{"formula": "amorphous SiO2 with 4.1 OH per nm²", "case": "(cyclopentadienyl)tris(dimethylamido)hafnium adsorbed on a full inhibitor layer of pivalic acid (bound by tBuCOOH + OH* → C5H9O2* + H2O; 2.8 per nm²), 1.45 nm² cell, gas at 10 Pa", "xc": "transition-state theory on HSE06-D3(BJ)//r2SCAN+rVV10", "remark": "not checked against measurements; one patch of a glass that a learned potential made; the slab has a lower form; with estimated vibrations", "log10 of the equilibrium fractional coverage by the intact molecule, ignoring reactions (250 °C)": -7.0}
{"formula": "amorphous Si3N4 with 4.3 NH2 and 4.3 NH per 100 Å² of surface", "case": "HfCl4 adsorbed on a full inhibitor layer of 1,2,4-triazole (bound by triazole + NH2* → C2H2N3* + NH3; 3.4 per nm²), cell footprint 1.16 nm², gas pressure set to 10 Pa", "xc": "transition-state theory on rev-vdW-DF2//r2SCAN+rVV10", "remark": "not checked against measurements; one patch of a glass that a learned potential made; the slab has a lower form; with estimated vibrations", "log10 of the equilibrium fractional coverage by the intact molecule, ignoring reactions (250 °C)": -1.1}
{"formula": "bare Ru(0001) slab", "case": "tetrakis(tert-butoxo)hafnium adsorbed on a full inhibitor layer of ethanol (bound by EtOH → C2H5O* + ½ H2; 5.7 per nm²), less one molecule per cell,, cell footprint 1.57 nm², gas pressure set to 10 Pa", "xc": "transition-state theory on rev-vdW-DF2//r2SCAN+rVV10", "remark": "not checked against measurements; with estimated vibrations", "log10 of the equilibrium fractional coverage by the intact molecule, ignoring reactions (250 °C)": -10.7}